| formula | method | remark | result |
|---|---|---|---|
| Ru(C2H5)Cl(CO)3 adsorbed on the Ru(0001) surface | optB88-vdW//rev-vdW-DF2 | the same calculation in rev-vdW-DF2 missed its lab check; a ligand is bound by another atom than usual | E_form (ref. Ru(s), CH4(g), H2O(g), HCl(g), H2(g)) 3.20 eV |
| cyclo[CCH2CH(O)CHCHCH] adsorbed on Mo(110) | optB88-vdW//rev-vdW-DF2 | the same calculation in rev-vdW-DF2 missed its lab check | formation energy taking H2O(g), CH4(g) and H2(g) as reference states 3.91 eV |